r2SCAN with a full core hole gives an O atom (neighbours Ga at 1.84 Å (which has 5 O), Ga at 1.85 Å (4 O), Ga at 1.86 Å (4 O)) in amorphous Ga-Zn oxide (Ga:Zn = 2:1) (defect-free, quenched sample 3, 1 eV broadening, energy scale calibrated to ZnO's measured peak) (remark: such values missed their lab check; a learned potential made the glass) an onset of the O K-edge absorption (where the cross-section reaches 0.25 Mb) of 533.66 eV, a centroid of the O K-edge absorption (over 528 to 548 eV) of 538.84 eV, a peak energy of the O K-edge absorption (1st of 3 peaks) of 536.7 eV, a peak energy of the O K-edge absorption (2nd of 3 peaks) of 539.0 eV and a peak energy of the O K-edge absorption (3rd of 3 peaks) of 544.7 eV. r2SCAN with half a core hole gives the mean spectrum of 64 random O atoms in InGaZnO4 in a low-density amorphous state at 5.24 g/cm³ (pristine structure, 1 eV smearing, energy scale set by matching the ZnO peak to experiment) (remark: such values missed their lab check; a learned potential made the glass) an onset of the O K-edge absorption (where the cross-section reaches 0.25 Mb) of 531.98 eV, a centroid of the O K-edge absorption (over 528 to 548 eV) of 538.85 eV and a peak energy of the O K-edge absorption (the only peak) of 536.8 eV. r2SCAN with a full core hole gives an O atom (neighbours Ga at 1.80 Å (which has 4 O), Zn at 2.02 Å (4 O), Zn at 2.02 Å (5 O)) in amorphous gallium-zinc oxide (1:2 Ga:Zn) (pristine, quenched model 2, 1 eV broadening, energies calibrated against the measured ZnO peak) (remark: such values missed their lab check; a learned potential made the glass) an onset of the O K-edge absorption (where the cross-section reaches 0.25 Mb) of 532.05 eV, a centroid of the O K-edge absorption (over 528 to 548 eV) of 538.38 eV, a peak energy of the O K-edge absorption (1st of 3 peaks) of 534.2 eV, a peak energy of the O K-edge absorption (2nd of 3 peaks) of 537.2 eV and a peak energy of the O K-edge absorption (3rd of 3 peaks) of 544.7 eV. r2SCAN with a full core hole predicts that an O atom (neighbours Zn at 2.02 Å (which has 4 O), In at 2.06 Å (5 O), In at 2.16 Å (4 O), In at 2.24 Å (6 O)) in amorphous indium-zinc oxide (2:1 In:Zn) (pristine, quenched model 1, 1 eV broadening, energies calibrated against the measured ZnO peak) (remark: such values missed their lab check; a learned potential made the glass) has an onset of the O K-edge absorption (where the cross-section reaches 0.25 Mb) of 531.64 eV, a centroid of the O K-edge absorption (over 528 to 548 eV) of 538.32 eV, a peak energy of the O K-edge absorption (1st of 3 peaks) of 533.0 eV, a peak energy of the O K-edge absorption (2nd of 3 peaks) of 537.3 eV and a peak energy of the O K-edge absorption (3rd of 3 peaks) of 539.3 eV.